formula & space group & system & method & remark & result \\
\hline
amorphous oxide with a metal composition of In:Ga:Zn = 2:3:1 & - & Ga atom (neighbours O at 1.83, 1.86 and 1.89 Å; H at 1.62 Å; nearest metal Ga at 2.81 Å; 1.62 Å from the defect) at an O vacancy holding one H (charge -1; as H on metal; the missing O was bonded to 2 In, 1 Ga and 1 Zn; nearest metals In at 1.5 Å, In at 1.8 Å, In at 2.6 Å, In at 2.8 Å and Ga at 3.4 Å) & HSE06 ΔSCF on r²SCAN geometries & not checked against measurements; a learned potential made the glass; metals trap two of the electrons, and in HSE06 such forms are almost never as stable as charge +1; without the cell's charged background, about 0.2 eV higher per unit of positive charge & ΔE$_B$(Ga 2p) with respect to the pristine-film Ga average -0.22 eV \\
amorphous In-Zn oxide (In:Zn = 2:1) & - & Zn atom (bonded to 5 O; to 4 O without the defect; 2.00 Å from the defect) at an O vacancy (charge +2; the missing O was bonded to 1 In and 3 Zn; nearest metals Zn at 2.0 Å, Zn at 2.0 Å, Zn at 2.3 Å, In at 2.7 Å and In at 3.3 Å) & r2SCAN meta-GGA & such values missed their lab check; a learned potential made the glass & ⁶⁷Zn C_Q -14.8 MHz; η (EFG) 0.23 \\
isolated Al⁰–Ba⁰ atom pair & - & lowest electronic state found, relative to the separate atoms & scalar-relativistic ωB97M-V & not checked against measurements & interatomic potential at 1.2 Å 72.50 eV; interatomic potential at 1.3 Å 51.51 eV; interatomic potential at 1.4 Å 36.32 eV; interatomic potential at 1.5 Å 25.49 eV; interatomic potential at 1.6 Å 17.89 eV; interatomic potential at 1.8 Å 8.867 eV \\
bare (111)-oriented copper surface & - & ordered monolayer of the thiol C12H10S (R-SH → RS* + ½ H2, R = biphenyl-4-yl), 5.21 molecules per nm², 2 per cell & rev-vdW-DF2 & not checked against measurements; without the metal adatoms that real thiolates bind & monolayer formation energy per molecule from the uncoated substrate and the vapor (negative values favorable) -1.26 eV; ΔE$_{rxn}$ per unit area (vs uncoated surface + gas, negative if exothermic) -6.6 eV/nm² \\
amorphous oxide with a metal composition of In:Ga:Zn = 2:1:3 & - & O atom (bonded to 3 In and 1 Zn; to 2 In and 1 Zn without the defect; 2.62 Å from the defect) at an O vacancy holding two H (charge 0; as two H on metals; the missing O was bonded to 1 In and 2 Zn; nearest metals Zn at 2.2 Å, In at 2.2 Å, Zn at 2.4 Å, In at 2.9 Å and Zn at 3.2 Å) & r2SCAN meta-GGA & such values missed their lab check; a learned potential made the glass & ¹⁷O quadrupolar coupling constant C_Q 3.52 MHz; η (EFG) 0.34 \\
zinc telluride & F$\bar{4}$3m, no. 216 & glide on (111) with slip vector 1/2[1$\bar{1}$0], in the shuffle set, with 10×10²⁰ free electrons per cm³ & r2SCAN meta-GGA & not checked against measurements & unstable stacking-fault energy, relaxed only along the normal 531 mJ/m²; position of the unstable stacking fault as a fraction of the slip vector (normal relaxation only) 0.5; maximum restoring stress, relaxation along the plane normal only 3.95 GPa \\
aqueous cleavage of the Si-C bond of Si(OH)3-CH2Cl (a cluster model of a low-k film, as made or after a plasma) by HF & - & 3 further explicit waters, etchant at 1 mol/L, associative path & r²SCAN-D4/SMD//B3LYP-D4 & this method missed its lab check & Gibbs energy of activation at 25 °C taken as the largest increase from the reactants or any preceding minimum 133.4 kJ/mol; log10(k$_{Eyring}$/s⁻¹) per bond at 25 °C with 1 mol/L etchant -10.6 \\
gaseous Zn(OEt)2 & - & name: diethoxozinc & binary-encounter-Bethe (BEB) theory on Hartree-Fock orbitals with an ωB97M-V threshold & not checked against measurements & total ionisation cross section σ$_{ion}$ for 10 eV electrons 0.0408 Å²; total ionisation cross section σ$_{ion}$ for 12 eV electrons 0.346 Å²; total ionisation cross section σ$_{ion}$ for 15 eV electrons 1.41 Å²; total ionisation cross section σ$_{ion}$ for 20 eV electrons 4.44 Å²; total ionisation cross section σ$_{ion}$ for 30 eV electrons 9.42 Å²; total ionisation cross section σ$_{ion}$ for 50 eV electrons 14.1 Å² \\
amorphous oxide with a metal composition of In:Ga:Zn = 1:3:6 & - & O atom (neighbours Ga at 1.82 Å (which has 3 O), Zn at 1.97 Å (5 O), In at 2.04 Å (5 O); 3.41 Å from the defect) at an O vacancy holding one H (charge 0; as H on metal; the missing O was bonded to 1 In, 2 Ga and 1 Zn; nearest metals Ga at 1.7 Å, Ga at 1.9 Å, Zn at 1.9 Å, In at 2.6 Å and Ga at 3.2 Å) & LAK on r²SCAN geometries & not checked against measurements; a learned potential made the glass; this form is never the stable one in HSE06 & oxygen-17 isotropic hyperfine coupling (HFC) -29.4 MHz; principal ¹⁷O hyperfine coupling constant of smallest magnitude -18.0 MHz; intermediate-magnitude principal value of the ¹⁷O hyperfine tensor -18.2 MHz; largest-magnitude principal value of the ¹⁷O hyperfine tensor -52.2 MHz \\
IGZO & P2/m, no. 10 & tungsten-on-indium substitution, with its cations ordered, on the In site with 6 O neighbours at a mean 2.19 Å, net spin 0 μB at charge +3 and 1 μB at charge +2 & HISS & such values missed their lab check & emission FWHM at 0 K for hole capture in charge state +2 0.38 eV \\
ruthenium & Fm$\bar{3}$m, no. 225 & tin replacing ruthenium at the intrinsic stacking fault on the (111) plane, relative to its site in the bulk & r²SCAN (VASP) & not checked against measurements; the reference site may not be converged & site energy ΔE in a hexagonal (ABA) stacking environment, 1.1 Å from the central plane of the planar defect 0.775 eV; site energy at 3.2 Å from the fault center (cubic stacking) 0.221 eV; site energy at 5.4 Å from the fault center (cubic stacking) -0.073 eV; site energy at 9.8 Å from the fault center (cubic stacking) -0.050 eV \\
amorphous SiO$_2$ surface with an OH density of 4.1 nm⁻² & - & reaction Ru(tmm)(CO)3 → Ru(tmm)(CO)2* + CO (Ru(tmm)(CO)3 = tricarbonyl(trimethylenemethane)ruthenium) at a full inhibitor layer of trimethoxy(phenyl)silane (bound by SiPh(OMe)3 + H* → SiC8H11O2* + CH4O; 2.1 per nm²), less one molecule per cell,, 1.45 nm² cell & optB88-vdW//r²SCAN+rVV10 & not checked against measurements; an unconfirmed saddle; one patch of a glass that a learned potential made; the reference layer relaxed to a lower form; the slab has a lower form & saddle-point energy relative to the isolated reactants 0.72 eV; surface reaction barrier starting from the adsorbed state 1.72 eV; shift of the transition-state energy by the inhibitor, inhibited less uninhibited surface, each at its best site 0.02 eV \\